DFT results

Formula & Space group & Functional & Computed min. direct gap [eV] & Computed band gap with SOC [eV] & Density [g cm⁻³] & Signed distance to the hull of all other phases (positive above) [meV atom⁻¹] \\
\hline
rhombohedral Li3TlCl6 & R3 & r2SCANh & 3.60 & 3.50 & 3.44 & 11 \\